Calculated properties

With MACE-MPA-0 (machine-learned potential), we obtain for TiGeO4 (P63mc, hexagonal) (remark: doubtful: the cell and its end members may not have kept one structure) a formation energy referenced to the P63/mmc phases of TiO2 and GeO2 of -42.38 meV per atom.